First-principles data

Ga10PdSr2 [I4/mmm, #139], K incorporated on the Sr sublattice, 1 in 4 by HSE06 hybrid DFT → substitution energy 1.54 eV